[SG4] Mg2NbIn (space group P4/mmm): DOS near EF (about ±0.4 eV) = 0.416 states/eV per atom
[r2SCAN] Mg2Pt9Ag (space group P4/mmm), Li substitutional on Mg, 1 out of 4: DOS near EF (about ±0.4 eV) = 0.726 states/eV per atom
[PBEsol] PtNi4 (space group I4/m), neutral Pt vacancy defect, supercell of 30 atoms: DOS near EF (about ±0.4 eV) = 1.512 states/eV per atom, degree of spin polarisation around EF = -56.21 %, total spin magnetic moment of the cell = 17.2 μB, maximum local spin moment = 0.732 μB
[HSE06] Na3Pt10Si5 (space group R32): DOS near EF (about ±0.4 eV) = 0.277 states/eV per atom